Ca2O2BrCl2 in C2/m; DFT-r2SCAN (remark: doubtful: the cell and its end members may not have kept one structure); energy of mixing from Ca2O2Cl3 and Ca2O2Br3 in the C2/m structure -16.96 meV/atom
MnCoPtNi in P-1; DFT (LDA); density of states within about 0.4 eV of the Fermi level 1.490 states/eV per atom; spin polarisation near the Fermi level 4.33 %; largest spin moment on one atom 2.979 μB
MgZr2Rh in P4mm; DFT-HSE06; elastic constant C13 66.89 GPa; elastic constant C33 124.6 GPa; elastic constant C44 67.33 GPa; Poisson's ratio (Hill average) 0.258; longitudinal speed of sound in a polycrystal 5.136 km/s; transverse speed of sound in a polycrystal 2.934 km/s
BaAuNiAs2 in I-4m2; r²SCAN+rVV10; density of states within about 0.2 eV of the Fermi level 0.616 states/eV per atom
In2Ga3N2As3 in Imm2; r²SCAN+D3(BJ) (remark: doubtful: it includes the strain energy of another functional's geometry); energy of formation -0.18 eV/atom
ordered Sc0.5Al0.5N in R3m, +2% biaxial strain in the (0001) plane; BEEF-vdW; lowest optical phonon at the zone centre (negative if imaginary) 180.2 cm⁻¹
Zr6Ti4AgAu in I4/mmm; r²SCAN+rVV10; volume 19.9 Å³/atom
CoPdSn2 in P-3m1; DFT-r2SCAN; resistivity from phonons at 300 K (in the basal plane) 8.601 μΩ cm; resistivity from phonons at 300 K (along c) 30.50 μΩ cm; electron-phonon coupling constant λ 0.364; electrons' mean free path at 300 K 8.761 nm
NaCuAl2Se4 in I-4; PET-MAD-S 1.6+D3(BJ) (machine-learned potential); lowest optical phonon at the zone centre (negative if imaginary) 57.54 cm⁻¹
antiferroelectric potassium cyanide; HSE06+BSE; binding energy of the lowest direct exciton 3.265 eV; energy of the lowest bright exciton 3.874 eV; refractive index at 589 nm with excitons 1.554; vs experimental value: KCN (cubic, Fm-3m): refractive index 1.41 (at 589 nm)
CuAl2-type Zr2Ni; DFT-HSE06; lowest optical phonon at the zone centre (negative if imaginary) 122.8 cm⁻¹
Zr5Al in Cmmm, on the lattice of Zr5In; DFT-r2SCAN; mean distance to the nearest neighbour 3.150 Å; mean distance from the Al site to its 12 nearest neighbours 3.155 Å
Rb2YBiTe4 in P2/m; PET-OMat-S (machine-learned potential); lowest optical phonon at the zone centre (negative if imaginary) 35.38 cm⁻¹
NaFeS3 in R-3, +2% biaxial strain in the (0001) plane, other dimensions held; DFT-r2SCAN; lowest optical phonon at the zone centre (negative if imaginary) 78.26 cm⁻¹
Na3TeF in Pm-3m, -0.8% biaxial strain in the (001) plane; MACE-MPA-0 (machine-learned potential); volume 21.1 Å³/atom
In4As2NP in Cm; r²SCANh; calculated smallest direct gap 0.196 eV